DFT results

According to r2SCAN, ZrC (Fm-3m) has a Bader charge of Zr (on the site beside 6 C) of 1.98 e and a Bader charge of C (on the site beside 6 Zr) of -1.98 e.
According to r²SCAN on r²SCAN+rVV10 geometries, a surface Zr atom (bonded to 6 O and H, and to C of the adsorbate; 1.5 Å below the adsorbate-free surface's top heavy atom) beside intact adsorbed Hf(NEtMe)4 on pristine monoclinic ZrO2(-111) (coverage 0.75 per nm²) (remark: less sure, as electrons probably drifted into a level that the hole pulls down) has a Bader charge of Zr (with the core hole, counting its charge) of 2.63 e.
At the r2SCAN level, a germanium atom occupying a hafnium lattice site in ordered Hf0.5Zr0.5O2 (Pc, monoclinic) (polar orthorhombic phase, Hf and Zr in alternate (001) planes, charge -2) shows a Bader charge of Zr (one atom 4.0 Å from the defect's centre) of 2.66 e.
At the r2SCAN level, substitutional Zr solute on the Ru site at a coherent (10-12) twin boundary in ruthenium (P63/mmc, hexagonal) shows a Bader charge of Zr (on the tighter site in the fault plane) of 1.49 e, a distance from Zr to its nearest atom (on the tighter site in the fault plane) of 2.587 Å, a Bader charge of Zr (far from the fault) of 1.58 e, a distance from Zr to its nearest atom (far from the fault) of 2.706 Å and a relaxation volume (far from the fault) of 6.7 Å³.
At the r²SCAN+rVV10 level, Zr adatom on freestanding 1H-MoS2 (monolayer) with a triple S-column vacancy around one ring (where it lands) shows a Bader charge of Zr of 1.35 e, a Hirshfeld moment of Zr of 0.01 μB, a net spin moment of 0 μB, a shortest Zr-Mo distance of 2.62 Å and a shortest Zr-S distance of 2.79 Å.
At the r²SCAN on r²SCAN+rVV10 geometries level, a Zr atom (bonded to 4 N, and to 2 Si of the surface) of intact adsorbed Zr(NMe2)4 on adsorbate-free Si(100) with buckled Si-Si dimers in a p(2×2) arrangement (coverage 0.85 per nm²) shows a Bader charge of Zr (ground state) of 2.23 e.
According to r2SCAN, a Zr atom (bonded to 7 O at 2.05 to 2.48 Å; 3.4 Å from the defect's centre; 5.4 Å into the orthorhombic Hf0.5Zr0.5O2 from the electrode's outer plane that the polarization points towards) at La on Hf's site (2.8 Å into the orthorhombic Hf0.5Zr0.5O2 from the electrode's outer plane that the polarization points towards) in a stack of o-Hf0.5Zr0.5O2 layer with TiN(111) contacts on both sides and a surplus of 5.6 O atoms per nm² (remark: one small model of the interface; the oxide has a head-to-head domain wall) has a Bader charge of Zr (ground state) of 2.42 e.
According to r2SCAN, the vacancy-zirconium pair (V_O–Zr_Si) in low quartz (silica) (charge +2, atom: Zr with 6 O at 1.89 to 2.64 Å, part of the defect) has a Bader charge of Zr (ground state) of 2.61 e.